Computed values

According to ωB97M-V//ωB97X-D3(BJ), the gas-phase abstraction TiCpCl3 + SiCl3 → TiCpCl2 + SiCl4 has a Eckart tunneling factor at the highest transition state (100 °C) of 1, a Eckart tunneling factor at the highest transition state (200 °C) of 1, a Eckart tunneling factor at the highest transition state (300 °C) of 1 and a Eckart tunneling factor at the highest transition state (400 °C) of 1. At the ωB97M-V//ωB97X-D3(BJ) level, the gas-phase reaction MoH2Cp2 + SiF(OH)(OSiH3)2 → MoH(OSiF(OSiH3)2)Cp2 + H2 (second reactant: a molecular model of a silanol beside a fluoride; surface modeled: silica) shows a Eckart tunneling factor at the highest transition state (100 °C) of 1.3, a Eckart tunneling factor at the highest transition state (200 °C) of 1.1, a Eckart tunneling factor at the highest transition state (300 °C) of 1.1 and a Eckart tunneling factor at the highest transition state (400 °C) of 1.1. According to ωB97M-V//ωB97X-D3(BJ), the reaction of Mo(CH3O)Cl3 with CH3OH to form Mo(CH3O)2Cl2 and HCl in the gas phase has a Eckart tunneling factor at the highest transition state (100 °C) of 1, a Eckart tunneling factor at the highest transition state (200 °C) of 1, a Eckart tunneling factor at the highest transition state (300 °C) of 1 and a Eckart tunneling factor at the highest transition state (400 °C) of 1. At the ωB97M-V//ωB97X-D3(BJ) level, the gas-phase abstraction Cu(dmap)2 + OH → Cu(CH3N(CH2)CH2CH(CH3)O)(dmap) + H2O (dmap: 1-dimethylamino-2-propoxide) (remark: spin-contaminated) shows a Eckart tunneling factor at the highest transition state (100 °C) of 1, a Eckart tunneling factor at the highest transition state (200 °C) of 1, a Eckart tunneling factor at the highest transition state (300 °C) of 1 and a Eckart tunneling factor at the highest transition state (400 °C) of 1. According to ωB97M-V//ωB97X-D3(BJ), the gas-phase abstraction Cu(hfac)(vtms) + OH → Cu(Si(CH2)(CH3)2(CHCH2))(hfac) + H2O (hfac: hexafluoroacetylacetonate, vtms: vinyltrimethylsilane, SiC5H12) has a Eckart tunneling factor at the highest transition state (100 °C) of 1, a Eckart tunneling factor at the highest transition state (200 °C) of 1, a Eckart tunneling factor at the highest transition state (300 °C) of 1 and a Eckart tunneling factor at the highest transition state (400 °C) of 1. According to ωB97M-V//ωB97X-D3(BJ), the gas-phase insertion reaction of SiF2 with SiCl(CH3)3 giving CH3Si(CH3)2SiClF2 has a Eckart tunneling factor at the highest transition state (100 °C) of 1, a Eckart tunneling factor at the highest transition state (200 °C) of 1, a Eckart tunneling factor at the highest transition state (300 °C) of 1 and a Eckart tunneling factor at the highest transition state (400 °C) of 1. At the ωB97M-V//ωB97X-D3(BJ) level, the ligand-exchange pathway from MoOF4 + TiCl4 to MoOClF3 + TiCl3F in the gas phase shows a Eckart tunneling factor at the highest transition state (100 °C) of 1, a Eckart tunneling factor at the highest transition state (200 °C) of 1, a Eckart tunneling factor at the highest transition state (300 °C) of 1 and a Eckart tunneling factor at the highest transition state (400 °C) of 1. According to ωB97M-V//ωB97X-D3(BJ), the reaction of Al(CH3)3 with CH3CH2OH to form Al(CH3CH2O)(CH3)2 and CH4 in the gas phase has a Eckart tunneling factor at the highest transition state (100 °C) of 1, a Eckart tunneling factor at the highest transition state (200 °C) of 1, a Eckart tunneling factor at the highest transition state (300 °C) of 1 and a Eckart tunneling factor at the highest transition state (400 °C) of 1. According to ωB97M-V//ωB97X-D3(BJ), the gas-phase protolysis Pt(OH)F5 + H2O → Pt(OH)2F4 + HF has a Eckart tunneling factor at the highest transition state (100 °C) of 1, a Eckart tunneling factor at the highest transition state (200 °C) of 1, a Eckart tunneling factor at the highest transition state (300 °C) of 1 and a Eckart tunneling factor at the highest transition state (400 °C) of 1. At the ωB97M-V//ωB97X-D3(BJ) level, the ligand-exchange pathway from Rh(CH2CHCH2)3 + TiCl4 to Rh(CH2CHCH2)2Cl + Ti(CH2CHCH2)Cl3 in the gas phase shows a Eckart tunneling factor at the highest transition state (100 °C) of 1, a Eckart tunneling factor at the highest transition state (200 °C) of 1, a Eckart tunneling factor at the highest transition state (300 °C) of 1 and a Eckart tunneling factor at the highest transition state (400 °C) of 1. At the ωB97M-V//ωB97X-D3(BJ) level, the reaction of AlF2I with HI to form AlFI2 and HF in the gas phase shows a Eckart tunneling factor at the highest transition state (100 °C) of 1, a Eckart tunneling factor at the highest transition state (200 °C) of 1, a Eckart tunneling factor at the highest transition state (300 °C) of 1 and a Eckart tunneling factor at the highest transition state (400 °C) of 1. According to ωB97M-V//ωB97X-D3(BJ), O + Zn(CH3)2 → OH + Zn(CH2)(CH3) (abstraction, gas phase) has a Eckart tunneling factor at the highest transition state (100 °C) of 1, a Eckart tunneling factor at the highest transition state (200 °C) of 1, a Eckart tunneling factor at the highest transition state (300 °C) of 1 and a Eckart tunneling factor at the highest transition state (400 °C) of 1. According to ωB97M-V//ωB97X-D3(BJ), the gas-phase silylation Pt(CH3)3Cp + SiH4 → Pt(SiH3)(CH3)2Cp + CH4 has a Eckart tunneling factor at the highest transition state (100 °C) of 1, a Eckart tunneling factor at the highest transition state (200 °C) of 1, a Eckart tunneling factor at the highest transition state (300 °C) of 1 and a Eckart tunneling factor at the highest transition state (400 °C) of 1. At the ωB97M-V//ωB97X-D3(BJ) level, the reaction of HfH(CH3O)3 with H2 to form HfH2(CH3O)2 and CH3OH in the gas phase shows a Eckart tunneling factor at the highest transition state (100 °C) of 1, a Eckart tunneling factor at the highest transition state (200 °C) of 1, a Eckart tunneling factor at the highest transition state (300 °C) of 1 and a Eckart tunneling factor at the highest transition state (400 °C) of 1. According to ωB97M-V//ωB97X-D3(BJ), the ligand-exchange pathway from BBr3 + SiH2I2 to BBr2I + SiH2BrI in the gas phase has a Eckart tunneling factor at the highest transition state (100 °C) of 1, a Eckart tunneling factor at the highest transition state (200 °C) of 1, a Eckart tunneling factor at the highest transition state (300 °C) of 1 and a Eckart tunneling factor at the highest transition state (400 °C) of 1. According to ωB97M-V//ωB97X-D3(BJ), the silyl-transfer reaction GeCl4 + Si2Cl6 → GeCl3SiCl3 + SiCl4 in the gas phase has a Eckart tunneling factor at the highest transition state (100 °C) of 1, a Eckart tunneling factor at the highest transition state (200 °C) of 1, a Eckart tunneling factor at the highest transition state (300 °C) of 1 and a Eckart tunneling factor at the highest transition state (400 °C) of 1. At the ωB97M-V//ωB97X-D3(BJ) level, the gas-phase ligand exchange PtH(CH3)(cod) + BH3 → PtH2(cod) + BH2CH3 (cod: 1,5-cyclooctadiene) shows a Eckart tunneling factor at the highest transition state (100 °C) of 1, a Eckart tunneling factor at the highest transition state (200 °C) of 1, a Eckart tunneling factor at the highest transition state (300 °C) of 1 and a Eckart tunneling factor at the highest transition state (400 °C) of 1. At the ωB97M-V//ωB97X-D3(BJ) level, the gas-phase ligand-exchange reaction Hf(N(CH3)2)4 + SiH(CH3)3 → HfH(N(CH3)2)3 + Si(CH3)3(N(CH3)2) shows a Eckart tunneling factor at the highest transition state (100 °C) of 1, a Eckart tunneling factor at the highest transition state (200 °C) of 1, a Eckart tunneling factor at the highest transition state (300 °C) of 1 and a Eckart tunneling factor at the highest transition state (400 °C) of 1. At the ωB97M-V//ωB97X-D3(BJ) level, the homogeneous gas reaction SnCl2 + SiCl3 → SnCl + SiCl4 (abstraction route) shows a Eckart tunneling factor at the highest transition state (100 °C) of 1, a Eckart tunneling factor at the highest transition state (200 °C) of 1, a Eckart tunneling factor at the highest transition state (300 °C) of 1 and a Eckart tunneling factor at the highest transition state (400 °C) of 1. According to ωB97M-V//ωB97X-D3(BJ), the reaction of SnCl2 with PH3 to form Sn(PH2)Cl and HCl in the gas phase has a Eckart tunneling factor at the highest transition state (100 °C) of 1, a Eckart tunneling factor at the highest transition state (200 °C) of 1, a Eckart tunneling factor at the highest transition state (300 °C) of 1 and a Eckart tunneling factor at the highest transition state (400 °C) of 1. At the ωB97M-V//ωB97X-D3(BJ) level, the ligand-exchange pathway from NbBr5 + SiH2Cl2 to NbHBr4 + SiHBrCl2 in the gas phase shows a Eckart tunneling factor at the highest transition state (100 °C) of 1, a Eckart tunneling factor at the highest transition state (200 °C) of 1, a Eckart tunneling factor at the highest transition state (300 °C) of 1 and a Eckart tunneling factor at the highest transition state (400 °C) of 1. According to ωB97M-V//ωB97X-D3(BJ), the gas-phase abstraction from the zirconium complex Zr(N(CH3)2)4 by H, yielding Zr(CH3NCH2)(N(CH3)2)3 and H2 has a Eckart tunneling factor at the highest transition state (100 °C) of 2, a Eckart tunneling factor at the highest transition state (200 °C) of 1.5, a Eckart tunneling factor at the highest transition state (300 °C) of 1.4 and a Eckart tunneling factor at the highest transition state (400 °C) of 1.2. According to ωB97M-V//ωB97X-D3(BJ), the ligand-exchange pathway from WO2(CH3)Cl + Al(CH3)3 to WO2(CH3)2 + Al(CH3)2Cl in the gas phase has a Eckart tunneling factor at the highest transition state (100 °C) of 1, a Eckart tunneling factor at the highest transition state (200 °C) of 1, a Eckart tunneling factor at the highest transition state (300 °C) of 1 and a Eckart tunneling factor at the highest transition state (400 °C) of 1. At the ωB97M-V//ωB97X-D3(BJ) level, the gas-phase silylation RuOF4 + SiH2Cl2 → RuO(SiHCl2)F3 + HF shows a Eckart tunneling factor at the highest transition state (100 °C) of 3, a Eckart tunneling factor at the highest transition state (200 °C) of 1.9, a Eckart tunneling factor at the highest transition state (300 °C) of 1.5 and a Eckart tunneling factor at the highest transition state (400 °C) of 1.3. At the ωB97M-V//ωB97X-D3(BJ) level, the silyl-transfer reaction SiH3N(CH3)2 + Si2Cl6 → CH3N(CH3)SiH2SiCl3 + SiHCl3 in the gas phase shows a Eckart tunneling factor at the highest transition state (100 °C) of 1, a Eckart tunneling factor at the highest transition state (200 °C) of 1, a Eckart tunneling factor at the highest transition state (300 °C) of 1 and a Eckart tunneling factor at the highest transition state (400 °C) of 1. At the ωB97M-V//ωB97X-D3(BJ) level, the conversion of gaseous Nb((CH3)3CN)(N(CH3)2)3 and CH3OH into gaseous Nb((CH3)3CNH)(N(CH3)2)3(CH3O) via addition shows a Eckart tunneling factor at the highest transition state (100 °C) of 3.1, a Eckart tunneling factor at the highest transition state (200 °C) of 2.1, a Eckart tunneling factor at the highest transition state (300 °C) of 1.6 and a Eckart tunneling factor at the highest transition state (400 °C) of 1.4. At the ωB97M-V//ωB97X-D3(BJ) level, the reaction of BBr3 with CH3SH to form BBr2SCH3 and HBr in the gas phase shows a Eckart tunneling factor at the highest transition state (100 °C) of 1.9, a Eckart tunneling factor at the highest transition state (200 °C) of 1.5, a Eckart tunneling factor at the highest transition state (300 °C) of 1.3 and a Eckart tunneling factor at the highest transition state (400 °C) of 1.2. At the ωB97M-V//ωB97X-D3(BJ) level, the silyl-transfer reaction MoF5 + SiH2Cl2 → Mo(SiHCl2)F4 + HF in the gas phase shows a Eckart tunneling factor at the highest transition state (100 °C) of 2, a Eckart tunneling factor at the highest transition state (200 °C) of 1.5, a Eckart tunneling factor at the highest transition state (300 °C) of 1.3 and a Eckart tunneling factor at the highest transition state (400 °C) of 1.2. According to ωB97M-V//ωB97X-D3(BJ), the ligand-exchange pathway from SnCl4 + Ga(CH3)3 to Sn(CH3)Cl3 + Ga(CH3)2Cl in the gas phase has a Eckart tunneling factor at the highest transition state (100 °C) of 1, a Eckart tunneling factor at the highest transition state (200 °C) of 1, a Eckart tunneling factor at the highest transition state (300 °C) of 1 and a Eckart tunneling factor at the highest transition state (400 °C) of 1. According to ωB97M-V//ωB97X-D3(BJ), the vapor-phase conversion of IrCl(CO)3 into IrH(CH3O)Cl(CO)3 via CH3OH oxidative addition has a Eckart tunneling factor at the highest transition state (100 °C) of 4.9, a Eckart tunneling factor at the highest transition state (200 °C) of 2.4, a Eckart tunneling factor at the highest transition state (300 °C) of 1.8 and a Eckart tunneling factor at the highest transition state (400 °C) of 1.5. According to ωB97M-V//ωB97X-D3(BJ), the gas-phase protolysis Ta(CH3)3Cl2 + HCOOH → Ta(HCOO)(CH3)2Cl2 + CH4 has a Eckart tunneling factor at the highest transition state (100 °C) of 1.3, a Eckart tunneling factor at the highest transition state (200 °C) of 1.2, a Eckart tunneling factor at the highest transition state (300 °C) of 1.1 and a Eckart tunneling factor at the highest transition state (400 °C) of 1.1. According to ωB97M-V//ωB97X-D3(BJ), the gas-phase reaction Hf(CH3O)(MeCp)2(CH3) + Si(NH2)4 → Hf(CH3O)(MeCp)(CH3)(NH2) + Si(NH2)3(cyclo[C(CH3)CHCHCHCH]) (second reactant: a molecular model of an amino group; surface modeled: silicon nitride) (remark: another of the model's groups binds in the highest saddle, which may lie too low) has a Eckart tunneling factor at the highest transition state (100 °C) of 1, a Eckart tunneling factor at the highest transition state (200 °C) of 1, a Eckart tunneling factor at the highest transition state (300 °C) of 1 and a Eckart tunneling factor at the highest transition state (400 °C) of 1.